DFT results

polar Pca2₁ HfO2 containing Sc on 12.5% of cation sites together with compensating O-site vacancies on 3.12% of O sites, (001) thin film, in-plane biaxial strain -2%, one Hf28Sc4O62 quasirandom supercell, homogeneous ferroelectric switching along the polar/spacer layer-exchange path by LDA (remark: not checked against measurements) => polarization switching barrier 60.4 meV per formula unit, E_reversed − E_initial (dopants fixed in place) 39.4 meV per formula unit, Psp (half the switching charge along c) 50.6 μC/cm2
bare monoclinic HfO2(-111), O atom (in C2F3O2; bonded to C, and to Hf of the surface; one of 2 alike) of reacted CF3COOH (split into C2F3O2 (on Hf) and H (on O)), coverage 0.76 per nm² by r2SCAN ΔSCF on r2SCAN+rVV10 geometries (remark: not checked against measurements; other products may be lower) => O 1s BE shift (reference: O attached to C in CF3COOH vapor) -1.75 eV, initial-state contribution to the oxygen 1s chemical shift from oxygen bonded to carbon in CF3COOH vapour 0.12 eV, screening contribution to the O 1s binding energy shift with respect to O bound to C in gaseous CF3COOH -1.87 eV
wurtzite GaN (P63mc), Fe on Ga's site next to Ge on Ga's site, charge +1, spin 5/2, about Cs symmetry, nucleus: Ge with 4 N at 1.88 Å, part of the defect, 3.2 Å from the atom with the most spin by PBEsol on HSE06 geometries (remark: the isotropic part lacks core polarization) => isotropic ⁷³Ge hyperfine constant -1.64 MHz, b(⁷³Ge) (hyperfine tensor with A∥ = a + 2b) -0.15 MHz
2H-WSe2 (P63/mmc), Nb on W's site next to O on Se's site, 2H polytype, at the measured lattice, charge -1, atom: Nb with 1 O at 2.11 Å and 5 Se at 2.56 to 2.58 Å, part of the defect by PBEsol ΔSCF on r2SCAN geometries (remark: such values missed their lab check, which had only other elements) => Nb 3d binding energy minus that of niobium substituting for tungsten in charge state -1 0.25 eV
m-zirconia, Nb on the Zr site (Nb_Zr), charge -1, spin 1, about C1 symmetry, nucleus: O with 3 Zr at 2.14 to 2.22 Å and 1 Nb at 2.27 Å, 2.27 Å from the atom with the most spin by PBEsol on HSE06 geometries => isotropic ¹⁷O HFCC 1.90 MHz, uniaxial hyperfine constant b of the oxygen-17 nucleus (A∥ = a + 2b) 1.00 MHz, ¹⁷O quadrupolar coupling constant CQ -1.33 MHz, Voronoi atomic spin population ρ 0.046 electrons
α-alumina, H–C complex (H_i–C_Al), global-minimum configuration found for each charge state by r2SCAN (remark: depends on the cell's size; not checked against measurements) => P_min (q = +2, EF at VBM), lowest principal value of the elastic dipole tensor Pij (P > 0 for expansion) -2.1 eV, intermediate principal value of the force dipole tensor (elastic dipole, positive for dilation of the crystal) in the +2 charge state, EF at the valence band top 1.3 eV, largest eigenvalue of the defect force-dipole tensor at charge +2, with the Fermi level at the valence band edge (positive when the defect expands the lattice) 33.4 eV
near-interface Si-O bond (regular, non-defective) in SiO2 on polar-face 4H-SiC, structural model 4, 1.4 Å into the amorphous SiO2 from interface 1, the Si face, (0001), of 4H-SiC against SiO2, total charge 0, reaction: Si-O + H2 → Si-H + H-O by r2SCAN (remark: one path at one site in one model; only H's modes are counted; not checked against measurements) => change in forward barrier height due to zero-point energy, for hydrogen 0.088 eV, ΔE_ZPE‡ (forward, D) 0.062 eV, change in reverse barrier height due to zero-point energy, H case -0.131 eV, zero-point contribution to the barrier of the back reaction with deuterium -0.093 eV, ZPE correction to the reaction energy (H) 0.219 eV, difference in zero-point energy between products and reactants, with deuterium 0.155 eV
amorphous In2O3, In atom (bonded to 4 O; to 5 O without the defect; 3.16 Å from the defect) at interstitial H (charge -1; as H on metal; nearest metals In at 1.9 Å, In at 2.7 Å, In at 2.9 Å, In at 3.1 Å and In at 3.2 Å) by r2SCAN (remark: such values missed their lab check, which had only other elements; a learned potential made the glass; usually not the lowest form at this charge) => nuclear quadrupole interaction constant C_Q(¹¹⁵In) -328 MHz, EFG asymmetry parameter η 0.89
non-crystalline In-Ga oxide of metal composition In:Ga = 1:5, O atom (bonded to 3 Ga; 3.82 Å from the defect) at interstitial H (charge -1; as a hydroxyl; nearest metals Ga at 2.5 Å, Ga at 2.5 Å, Ga at 2.6 Å, Ga at 2.6 Å and Ga at 2.9 Å) by r2SCAN (remark: such values missed their lab check; a learned potential made the glass; metals trap two of the electrons, and in HSE06 such forms are almost never as stable as charge +1; includes a lasting rearrangement of the glass) => C_Q(¹⁷O) 4.34 MHz, EFG asymmetry parameter η 0.89
*AlH(CH3)2 → *AlH(CH3) + *CH3 on IrAl(110) (Al/Ir-terminated, Ir precoverage 15.6 nm⁻²), 1.02 nm² of surface per periodic cell by harmonic transition-state theory on rev-vdW-DF2 (remark: this method missed its lab check on clean surfaces' barriers; further bonds break past the saddle) => reactive sticking coefficient at 300 °C (log10) 0.0
bare GaAs (110) substrate, F atom (bonded to Ga of the surface) of the adsorbed product of the step WF6 → WF5* + F*, surface concentration Γ = 0.74 nm⁻² by HSE06 ΔSCF on r2SCAN+rVV10 geometries (remark: its lab check passed, but had no case like this; the product may have lower forms; less sure, as electrons probably drifted into a level that the hole pulls down) => BE(F 1s) relative to E_vac of the surface prior to adsorption (single-line experimental calibration) 688.03 eV
diamond-cubic germanium, P–P complex (P_Ge–P_Ge), spin magnetic moments of 1 and 0 μB in charge states +1 and 0, respectively by HISS (remark: the pair isn't bound at some charges; such values missed their lab check) => relaxation energy in charge state +1, from the equilibrium geometry of charge state 0 0.20 eV, Huang–Rhys factor S for relaxation in charge state +1 from the geometry of charge state 0 13, ħω_eff, charge state q = +1, along the +1/0 configuration coordinate 16 meV, relaxation energy in charge state 0, from the equilibrium geometry of charge state +1 0.22 eV, Huang–Rhys factor S for relaxation in charge state 0 from the geometry of charge state +1 13, ħω_eff, charge state q = 0, along the +1/0 configuration coordinate 17 meV
the reaction SiH2I2* → SiH2I* + I* on Si-terminated tetragonal WSi2(112) precovered with 8.0 Cl per nm², 1.24 nm² cell by rev-vdW-DF2 (remark: this method missed its lab check on clean surfaces' barriers; the layer has a lower arrangement that the search missed; the surface itself rearranges; counts from the reactant's rearranged layer; the top may be too high, as its layer is in a higher form than the reactant's; may include a further rebuilding of the surface; no saddle, and the path may rise further) => E_max of the proposed path vs. gas-phase reactant 2.08 eV
the aqueous equilibrium [Co(H2PO4)(H2O)5]²⁺ + H2PO4⁻ ⇌ [Co(H2PO4)2(H2O)4]⁺ + H2O, ligand, in any protonation state: phosphate by PBE0-D3(BJ)/SMD//B3LYP-D4 with 12 explicit outer waters (remark: the same calculation in ωB97M-V/SMD missed its lab check; the method's mean absolute error on like measurements is 3.3 log units; a structure keeps a stray imaginary mode) => log₁₀ K_bind (25 °C) 4.1
amorphous InGaZnO4 (cooled at 270 K/ps), O atom (bonded to 2 Ga and 1 Zn; 3.71 Å from the defect) at an O vacancy with one H 2.1 Å away (charge -1; as H on metal; the missing O was bonded to 1 Ga and 3 Zn; the metals nearest to the vacant site are Ga at 1.7 Å, Zn at 1.8 Å, Zn at 2.0 Å, Zn at 2.6 Å and Zn at 2.7 Å) by r2SCAN (remark: not checked against measurements; a learned potential made the glass; it may ionize in a larger cell; metals trap two of the electrons, and in HSE06 such forms are almost never as stable as charge +1; includes a lasting rearrangement of the glass; without the cell's charged background, about 0.2 eV higher per unit of positive charge; with the core hole its sign may differ) => initial-state O 1s core-level shift (CLS) from the mean O binding energy in the defect-free film -0.13 eV, change in the atom's initial-state O 1s binding energy on introducing the defect -0.15 eV
the reaction Mo(CH2CHCHCH2)(CH2CHCCH2)* → Mo(CH2CHCHCH2)* + CH2CHCCH2* on Mo(110) by harmonic transition-state theory on r2SCAN+rVV10//rev-vdW-DF2 (remark: the same calculation in rev-vdW-DF2 missed its lab check on barriers) => log10 k_fwd (s⁻¹) at 200 °C 4.4, log10 k_fwd (s⁻¹) at 300 °C 6.0, log10 k_fwd (s⁻¹) at 400 °C 7.2, common logarithm of the rate constant of the back reaction in s⁻¹ per site, at 300 °C and unit coverages 2.4